Calculated properties

crystal & symmetry & system & theory & remark & result \\
\hline
MnFe₂Al & I4/mmm, tetragonal & Ag at the Mn position, 1 in 8 & PET-OMat-S (machine-learned potential) & - & substitution energy 2.33 eV \\
ScV₂AlO₆ & R3, rhombohedral & - & r2SCAN meta-GGA & - & largest atomic spin magnetic moment 1.676 μ_B \\
CaSc₄Ga₅(101) surface & P4/mmm, tetragonal & 9.9 Å film & HSE03 & - & computed energy gap 0.00 eV \\
TiAuAl(110) surface & F4̄3m, cubic & 12.8 Å film & HSE06 hybrid DFT & - & EA 4.11 eV \\
LuSeO₃Cl & Pnma, orthorhombic & S at the O position (2-fold site), 1 in 12 & DFT (PBEsol) & - & computed largest energy gap near the Fermi level 3.350 eV; computed energy gap between occupied and unoccupied states 3.350 eV \\
La₂ScRh₄Si₃ & C222, orthorhombic & Ag at the Rh position (site 2 of 3), 1 in 12 & TM & doubtful: it includes the strain energy of another functional's geometry & substitution energy 2.12 eV \\
kononovite (NaMgSO₄F) & - & neutral Mg-on-S antisite defect, 32-atom cell, from the pure elements & r2SCAN meta-GGA & - & formation energy E_f 6.45 eV \\
La₂Pd₃AuP₄ & P4̄m2, tetragonal & neutral P-on-Au antisite defect, 40-atom cell, from the pure elements & SevenNet-0 (machine-learned potential) & - & formation energy E_f 0.13 eV \\
Ge₃N₄ & I4₁/amd, tetragonal & Co at the Ge position (4-fold site), 1 in 12 & HSE06 hybrid DFT & doubtful: the moment doesn't fit the electron count, so bands are partly filled on this k-mesh & computed largest energy gap near the Fermi level 1.498 eV; computed energy gap between occupied and unoccupied states 0.000 eV; M_tot per cell 1.75 μ_B; largest atomic spin magnetic moment 2.118 μ_B \\
Mg₅Pd₄Sn & P4/mmm, tetragonal & - & r2SCAN meta-GGA & - & DOS near EF (about ±0.4 eV) 0.288 states/eV per atom \\
NbW₃Mo₂(110) surface & Imma, orthorhombic & 8.1 Å film & r2SCAN meta-GGA & - & DOS near EF (about ±0.2 eV) 0.721 states/eV per atom \\
SrCaPd2Ag2 & Imm2 & - & GAM & - & volume 23.5 Å3/atom \\
Mn₄AgAu₃Cu₄Al₄ & P4̄3m, cubic & - & DFT (PBEsol) & doubtful & DOS near EF (about ±0.4 eV) 0.349 states/eV per atom; spin polarisation in the vicinity of the Fermi level -19.62 % \\
Ta2VSi2 & P4/mbm & Hf substituting for V, 1 in 6 & PBEsol+SOC & - & DOS near EF (about ±0.4 eV) 0.628 states/eV per atom \\
BaScAu(101) surface & P4/nmm, tetragonal & 12.1 Å film & AM05 & - & computed energy gap 0.00 eV \\
TiCrN(100) surface & P4/nmm, tetragonal & 4.4 Å film & r2SCAN meta-GGA & doubtful: it includes the strain energy of another functional's geometry & specific surface energy 2.86 J/m² \\